{"formula": "SnCd2HgS4", "sg": "I-42m, no. 121", "xc": "DFT (PBEsol)", "remark": "doubtful", "electron effective mass [m_e]": 0.91}
{"formula": "C6H4Br2O2S", "sg": "Pc, no. 7", "xc": "PBEsol+D3(BJ)", "electron effective mass [m_e]": 1.07}
{"formula": "BAlN2", "sg": "Pca21, no. 29", "case": "(001)-plane biaxial strain: +3%", "xc": "TPSS", "electron effective mass [m_e]": 0.66}
{"formula": "C5H5N3S", "sg": "P-1, no. 2", "xc": "r²SCAN+rVV10", "electron effective mass [m_e]": 2.46}